Simulation summary

Crystal; Symmetry; Case; Method; Remark; Result
Ge3SiO8; No. 3; -2.25% (100) biaxial strain, out-of-plane dimension fixed; PET-OMAD-S (machine-learned potential); -; "E_strained − E_unstrained 18.47 meV/atom; average in-plane stress (tensile positive) -15.54 GPa"
Ga4SeS3; P3m1; -1.6% biaxial strain in the (0001) plane; PBE+D3(BJ); -; "E_strained − E_unstrained 5.068 meV/atom; average in-plane stress (tensile positive) -2.188 GPa"
SnZnTi6; No. 187; biaxial ε_∥ = +0.5%, (11-20) plane; PET-OMAD-S (machine-learned potential); -; "E_strained − E_unstrained 0.475 meV/atom; average in-plane stress (tensile positive) 0.893 GPa"
Ni2Co3Si10; No. 71; biaxial ε_∥ = -3%, (001) plane; SevenNet-l3i5 (machine-learned potential); -; "E_strained − E_unstrained 17.03 meV/atom; average in-plane stress (tensile positive) -7.448 GPa"
Ga3InAs3Sb; No. 38; +4.5% shear, axes [010] and [100]; SevenNet-0 (machine-learned potential); -; "E_strained − E_unstrained 2.573 meV/atom; τ 0.682 GPa"
Zr2SrBaO6; No. 38; biaxial ε_∥ = -1.5%, (010) plane; PBE; doubtful; E_strained − E_unstrained 6.517 meV/atom
AlGaN2; No. 156; biaxial ε_∥ = +1%, (0001) plane; revTPSS; doubtful: it includes the strain energy of another functional's geometry; E_strained − E_unstrained 0.789 meV/atom
GeSi5C2; No. 160; biaxial ε_∥ = +2%, (0001) plane; PBEsol; doubtful; E_strained − E_unstrained 0.705 meV/atom
TiZrPtS6; -; freestanding sheet, in-plane strain: +1.5%, biaxial; PET-OMat-S (machine-learned potential); -; "E_strained − E_unstrained 3.521 meV/atom; mean in-plane 2D stress (positive = tensile) 1.030 N/m"
Ni2GeSi; No. 11; uniaxially strained by -2% along [010]; SevenNet-0 (machine-learned potential); -; "E_strained − E_unstrained 0.515 meV/atom; uniaxial tensile stress (negative in compression) -0.622 GPa"
Ge2SSe; -; freestanding sheet, in-plane strain: +1%, biaxial; LDA; -; "E_strained − E_unstrained 1.658 meV/atom; mean in-plane 2D stress (positive = tensile) 0.711 N/m"
LiSi2N3; No. 36; +3.38% shear, axes [100] and [001]; LDA; -; "E_strained − E_unstrained 3.596 meV/atom; τ 3.572 GPa"
W3TaS6Te2; No. 156; under uniaxial strain of +1.5% in the [1-100] direction, other dimensions fixed; PBE+D3(BJ); -; "E_strained − E_unstrained 2.091 meV/atom; uniaxial tensile stress (negative in compression) 1.929 GPa"
CdZnO2; P3m1; -1.5% biaxial strain in the (0001) plane, other dimensions held; PBEsol; -; "E_strained − E_unstrained 5.131 meV/atom; average in-plane stress (tensile positive) -3.754 GPa"
D022 Pd3V; No. 139; biaxial ε_∥ = -1.2%, (001) plane; MEAM (force field); -; "E_strained − E_unstrained 1.607 meV/atom; average in-plane stress (tensile positive) -1.490 GPa"
Cd5HgSe6; Cm; -2.4% uniaxial strain along [100]; Stillinger-Weber (force field); -; "E_strained − E_unstrained 3.827 meV/atom; uniaxial tensile stress (negative in compression) -1.834 GPa"
NaTaN2; R-3m; +4.5% biaxial strain in the (0001) plane; PET-OMat-S+D3(BJ) (machine-learned potential); -; "E_strained − E_unstrained 67.20 meV/atom; average in-plane stress (tensile positive) 18.71 GPa"
FeB-type TiSi; -; +3.6% (001) biaxial strain, out-of-plane dimension fixed; PBEsol; -; "E_strained − E_unstrained 39.17 meV/atom; average in-plane stress (tensile positive) 11.31 GPa"
SnGe3Si2N8; No. 6; uniaxially strained by -0.75% along [100]; MACE-MPA-0 (machine-learned potential); -; "E_strained − E_unstrained 0.323 meV/atom; uniaxial tensile stress (negative in compression) -1.035 GPa"
ZnMgO2; No. 166; +2.25% (0001) biaxial strain, out-of-plane dimension fixed; SevenNet-l3i5 (machine-learned potential); -; "E_strained − E_unstrained 11.51 meV/atom; average in-plane stress (tensile positive) 8.048 GPa"
In6P3As2Sb; No. 156; -1.5% (0001) biaxial strain, out-of-plane dimension fixed; GFN1-xTB (tight binding); -; "E_strained − E_unstrained 5.369 meV/atom; average in-plane stress (tensile positive) -2.119 GPa"
Sn4AgAuPd4; No. 6; +3% shear, axes [100] and [010]; MACE-MPA-0 (machine-learned potential); -; "E_strained − E_unstrained 0.959 meV/atom; τ 0.513 GPa"
Ni2Pt3Fe5; No. 123; biaxial ε_∥ = -1.5%, (100) plane; PBEsol; doubtful; E_strained − E_unstrained 8.288 meV/atom
SnSi3; No. 115; +5.4% shear, axes [100] and [001]; PBEsol; -; "E_strained − E_unstrained 11.91 meV/atom; τ 3.042 GPa"